crystal  space group  case  theory  remark  result
CoAl  #221  -  r²SCAN  -  Bader charge of Co (on the site beside 8 Al and 6 Co) -2.05 e; Bader charge of Al (on the site beside 8 Co and 6 Al) 2.05 e
gas-phase reaction Ru(chd)(CO)2 + C6H5OH → RuH(OC6H5)(chd)(CO)2  -  second reactant: a molecular model of a phenolic hydroxyl; surface modeled: an oxidised carbon mask, or a resist; chd: 1,3-cyclohexadiene  transition-state theory with Eckart tunneling on PW6B95-D3(BJ)//ωB97X-D3(BJ)  not checked against measurements  log10 of the high-pressure-limit rate constant (cm³ molecule⁻¹ s⁻¹) at 100 °C -27.8; log10 of the high-pressure-limit rate constant (cm³ molecule⁻¹ s⁻¹) at 200 °C -25.5; log10 of the high-pressure-limit rate constant (cm³ molecule⁻¹ s⁻¹) at 300 °C -23.9; log10 of the high-pressure-limit rate constant (cm³ molecule⁻¹ s⁻¹) at 400 °C -22.7
amorphous HfO2 between TiN(001) electrodes  -  Hf atom (bonded to 6 O at 1.99 to 2.33 Å and 1 N at 2.42 Å; 2.6 Å into the amorphous HfO2 from the electrode's outer plane) in a stack  PBEsol ΔSCF on r²SCAN geometries  atoms' shifts narrowly missed their lab check; one small model of the interface; the stack has a lower, rebuilt form; a final state screened by an electron from the metal, up to 1 eV under the poorly screened one; the oxide's binding energies are probably too high  offset of the solid's Fermi-referenced Hf 4f binding energy from the vacuum-referenced Hf 4f ionization energy of gaseous HfF4 -8.05 eV
gaseous TiH3Cl  -  name: chlorotrihydridotitanium  ωB97X-D3(BJ)  -  vibrational zero-point energy 0.515 eV; harmonic wavenumber of the lowest-frequency vibration 351 cm⁻¹; highest ν_harm 1853 cm⁻¹
the aqueous cleavage of the Si-N bond of Si(OPO(OH)2)(OH)2-NHSiH3 (a cluster model of nitride in phosphoric acid) by HF  -  3 further explicit waters, etchant at 1 mol/L, associative path  r²SCAN-D4/SMD//B3LYP-D4  this method missed its lab check  ΔG of the reactant complex vs. separated reactants (25 °C) -25.6 kJ/mol; G(TS1) − G(separated reactants) for Si–F formation at 25 °C 4.2 kJ/mol; Gibbs free energy of the intermediate (adduct) relative to the separated reactants at 25 °C -44.1 kJ/mol; ΔG_TS2 relative to the free reactants (Si-N breaking, T = 25 °C) -31.9 kJ/mol; G(product complex) − G(separated reactants) at 25 °C -84.9 kJ/mol
amorphous HfO2 with 6.7 OH per nm²  -  (cyclopentadienyl)tris(dimethylamido)hafnium adsorbed on a full inhibitor layer of butylphosphonic acid (bound by BuPO3H2 + OH* → PC4H10O3* + H2O; 3.3 per nm²), less one molecule per cell,, 1.19 nm² cell  transition-state theory on HSE06-D3(BJ)//r²SCAN+rVV10  not checked against measurements; one patch of a glass that a learned potential made; with estimated vibrations  Arrhenius activation energy for molecular desorption (250 °C) 1.20 eV; log10 of the molecular desorption rate constant in s⁻¹ at 150 °C 4.8; log10 of the molecular desorption rate constant in s⁻¹ at 250 °C 7.6; log10 of the molecular desorption rate constant in s⁻¹ at 350 °C 9.4
amorphous SiO2 with 4.1 OH per nm²  -  reaction O-H* + PCl3 → O-PCl2* + HCl, 1.45 nm² cell  r²SCAN+rVV10  one patch of a glass that a learned potential made; the slab has a lower form  lower bound on the saddle-point imaginary frequency 162 cm⁻¹; zero-point energy of the transition state less that of the separated reactants -0.01 eV
HN(CH3)2 adsorbed on Si/Ti-terminated Ti5Si3(0001)  -  -  detailed balance with unit sticking on RPBE//rev-vdW-DF2  the same calculation in rev-vdW-DF2 missed its lab check on binding energies; the program warned about an electronic state  common logarithm of the desorption rate coefficient k_des in s⁻¹ at 200 °C 10.7; common logarithm of the desorption rate coefficient k_des in s⁻¹ at 300 °C 11.7; common logarithm of the desorption rate coefficient k_des in s⁻¹ at 400 °C 12.4
two-step thermal ALD of IrSi on the Si termination of IrSi(011) (axis convention b < a < c) with the CpIr(η2-C2H4)2 half-cycle followed by the Si2H6 half-cycle  -  doses: 10 Pa for 2 s then 100 Pa for 10 s, with 5 s purges  a mean-field microkinetic model on r²SCAN+rVV10//rev-vdW-DF2 (worse than guessing on published processes)  this model missed its lab check; growth from the precursor alone may be false; the model has no sink for the precursor's carbon, so any that stays limits growth; no growth of IrSi, with solid SiC favoured; that may be false, as this functional puts deposition too far uphill  net Ir GPC at 200 °C 0.00 atoms/nm²; net Si GPC at 200 °C 0.00 atoms/nm²
adsorbed nickel cluster of 4 atoms on clean TiN(100)  -  lowest-energy non-flat-lying structure  r²SCAN+rVV10  -  shortest Ni-Ni bond length in the cluster 2.25 Å; shortest adsorbate–N(surface) distance 1.80 Å; cluster charge by Bader (QTAIM) partitioning -0.47 e; Σm_Hirshfeld over the cluster atoms (spin only) 0.9 μ_B; cluster–substrate binding energy excluding the relaxation of the detached cluster (positive = bound) 6.94 eV
gas-phase dissociative ionization e⁻ + Mo(EtCp)2 → Mo(EtCp)⁺ (rearranged) + EtCp + 2 e⁻  -  -  r²SCAN-D4//ωB97X-D3(BJ)  not checked against measurements  thermodynamic threshold (T = 0 K) 10.86 eV
gas-phase reaction CHF3 → CF3 + H  -  -  a collision-limit estimate on ωB97M(2)//PBE0-D3(BJ) with Lindemann falloff  not checked against measurements  log10 of the upper limit to the rate constant in s⁻¹ at 300 °C in 100 Pa of N2 -25.8
CHNH2* → CHNH* + H* on the Al-terminated RuAl(100) surface  -  -  harmonic transition-state theory on RPBE//rev-vdW-DF2  -  200 °C forward rate constant, log10(k/s⁻¹) 7.6; 300 °C forward rate constant, log10(k/s⁻¹) 8.6; 400 °C forward rate constant, log10(k/s⁻¹) 9.3; log₁₀(k_−1/s⁻¹), reverse step, per site with θ = 1 for each reacting adsorbate, T = 300 °C 0.4
(110) In0.5Ga0.5As capped with Al2O3  -  O atom (bonded to 4 Al at 1.82 to 2.03 Å; 2.8 Å into the amorphous Al2O3 from the interface) in a stack  HSE06 ΔSCF  atoms' shifts narrowly missed their lab check; one small model of the interface; the alloy is an ordered stand-in  core-level shift (CLS) of O 1s from its mean binding energy at interior sites of the amorphous Al2O3 -0.01 eV
one Cr atom on a free-standing 1H-MoSe2 sheet with an isolated Mo vacancy  -  adsorption configuration, supercell of 80 atoms excluding the adatom  r²SCAN+rVV10  -  ε_HOMO relative to E_vac on the atom's side -5.54 eV; E_LUMO vs. vacuum level on the side with the atom -4.49 eV
TiSi  Pnma  N trapped at a vacancy of Ti, N next to 2 Si and 3 Ti  r²SCAN  -  nearest N–Si separation 1.90 Å; nearest N–Ti separation 2.05 Å; distance from N to the nearest ideal Ti lattice site (vacant) 1.60 Å
GaP  -  Cu_Ga defect  DD-RSH-CAM  may be too deep; this method missed its lab check on levels  zero-phonon energy for hole capture at a centre of charge -2 1.26 eV; lattice reorganization energy λ (h⁺ capture, initial q = -2) 0.22 eV; mean phonon energy of the q → q + 1 hole-capture transition with q = -2 32 meV; lower bound on the HR factor for hole capture at charge -2 7.1; classical hole capture barrier from the configuration coordinate diagram (initial charge -2) 1.20 eV; peak emission energy Eem for hole capture at charge -2 (if radiative) 1.03 eV
CH3C(O)NC adsorbed on the Ru(0001) surface  -  -  RPBE//rev-vdW-DF2  the same calculation in rev-vdW-DF2 missed its lab check  formation energy relative to CH4(g), NH3(g), H2O(g) and H2(g) 4.35 eV
isolated neutral Ba–Au diatomic system  -  head-on impact, CM-frame energies, lowest electronic state obtained  scalar-relativistic LDA  not checked against measurements  closest-approach distance at 1000 eV 0.778 Å; closest-approach distance at 3000 eV 0.574 Å
gas-phase ion-pair formation e⁻ + GeCl4(NHMe2) → GeCl3(NHMe2)⁺ + Cl⁻ + e⁻  -  -  PBE0-D3(BJ)//ωB97X-D3(BJ)  not checked against measurements  thermodynamic threshold (T = 0 K) 5.84 eV
InGaZnO4:Se (R3m, 2.78% substitution on the O site, [Se] = 1.4×10²¹ cm⁻³)  -  crystal with Ga and Zn in separate layers, periodic array of neutral dopants, site beside 1 Ga and 3 Zn, at the undoped r2SCAN lattice, site symmetry m, no spin-orbit coupling  r²SCAN  not checked against measurements; another form is close in energy, and other methods may prefer it  electron–dopant coupling strength (RMS matrix element × cell volume, Δk = 0.73 Å⁻¹, 1.51 eV from the CB edge) 15 eV Å³
O-site F dopant in low-density a-InGaZnO4 (4.75 g/cc)  -  parent site O, CN = 3: Ga (1.83 Å), In (2.10 Å), In (2.21 Å)  DD-PBE0  a learned potential made the glass; not checked against measurements; one site in one model; includes a lasting rearrangement of the glass  (+1/-1) charge transition level below the CBM 0.29 eV
GaAs  -  V_Ga defect, charge 0, spin 3/2, about C3v symmetry, nucleus: As with 3 Ga at 2.46 Å, with the most spin  DD-PBE0 on HSE06 geometries  the isotropic part lacks core polarization  isotropic part of the ⁷⁵As hyperfine interaction 95.4 MHz; axial hyperfine interaction parameter b for ⁷⁵As (where A∥ = a + 2b) 54.2 MHz
SiH3SiH2 on F-precovered Mo(110) (10.7 F/nm²)  -  in-plane cell area 1.12 nm²  rev-vdW-DF2  the layer rearranges into a higher form than its reference, and a lower one may exist; the layer has a lower arrangement that the search missed  shortest adsorbate-to-substrate Si–Mo bond distance 2.50 Å; shortest adsorbate-to-substrate H–Mo bond distance 1.84 Å; r_max(Si–H), adsorbate-internal bonds 1.74 Å; silicon–silicon bond length in the adsorbate 2.35 Å
gaseous Ru(CO)4(CNMe)  -  name: tetracarbonyl(methyl isocyanide)ruthenium  binary-encounter-Bethe (BEB) theory on Hartree-Fock orbitals with an ωB97M-V threshold  not checked against measurements; Hartree-Fock's electronic state may differ from DFT's  total electron-impact ionization cross section at 8 eV 0.121 Å²; total electron-impact ionization cross section at 10 eV 0.863 Å²; total electron-impact ionization cross section at 12 eV 1.65 Å²; total electron-impact ionization cross section at 15 eV 2.95 Å²; total electron-impact ionization cross section at 20 eV 6.12 Å²; total electron-impact ionization cross section at 30 eV 12.7 Å²
F in place of one Si atom 0.6 Å below the Ni-terminated δ-Ni2Si(100) surface  -  axes b < a < c, F relaxes off the site  BEEF-vdW on rescaled rev-vdW-DF2 geometries  the same calculation in rev-vdW-DF2 missed its lab check on pure metals  seg. energy (ref. like site at depth 3.5 Å, negative favors this site) -2.17 eV
aqueous cleavage of the Si-O bond of SiF3-OSi(CH3)3 (a cluster model of a silylated oxide or low-k film) by water (helped by H3PO4)  -  microsolvated by 3 extra waters, 1 mol/L etchant, associative route  ωB97M-V/C-PCM//B3LYP-D4  this method missed its lab check  activation free energy at 25 °C (largest rise from the reactants or any earlier minimum) 72.9 kJ/mol; log10 of the Eyring rate constant per bond (s⁻¹) at 25 °C and 1 M etchant 0.0
Si  -  C_Si-Zn_Si pair, charge 0, spin 1, about C3v symmetry, nucleus: Si with 4 Si at 2.35 to 2.37 Å, 2.35 Å from the atom with the most spin, mean of 6 alike  PBEsol on HSE06 geometries  the isotropic part lacks core polarization  A_iso(²⁹Si) -4.31 MHz; A_dip(²⁹Si) (A∥ = A_iso + 2A_dip) -2.10 MHz
the reaction CuI* → Cu* + I* on Al-terminated θ-CuAl2(001)  -  -  harmonic transition-state theory on optB88-vdW//rev-vdW-DF2  the same calculation in rev-vdW-DF2 missed its lab check on barriers; the saddle has no imaginary mode on a rigid slab; the surface itself rearranges  200 °C forward rate constant, log10(k/s⁻¹) 9.0; 300 °C forward rate constant, log10(k/s⁻¹) 9.5; 400 °C forward rate constant, log10(k/s⁻¹) 9.9; log10 γ at 300 °C, γ = reaction probability per gas-surface collision 0.0
gas-phase reaction MoCl5(OiPr) → MoCl5 + OiPr  -  -  CCSD(T)//PBE0-D3(BJ)  not checked against measurements  DH_298 (bond dissociation enthalpy) 210.1 kJ/mol
reactant complex of the gas-phase ligand exchange Ni(CH2CHCH2)Cp + AlCl3 → Ni(CH2CHCH2)Cl + AlCpCl2  -  spin multiplicity 1  PW6B95-D3(BJ)//ωB97X-D3(BJ)  not checked against measurements; spin-contaminated  enthalpy at 298 K with respect to the infinitely separated reactants -88.0 kJ/mol
a free-standing (110) film of 12 cation layers cut from tetragonal (P42/nmc) Hf0.5Zr0.5O2  -  indexed on a 3.6 × 3.6 × 5.2 Å cell, Hf and Zr in alternate planes, bare  one-shot HSE06 on r²SCAN+rVV10 orbitals and geometries  this method missed its lab check; it may have no barrier to the lower form; only metastable; the k-mesh can miss a band edge  E_vac − E_VBM(bulk) on the side with the higher vacuum level 8.87 eV; IE from the bulk valence band edge (lower-E_vac face) 8.67 eV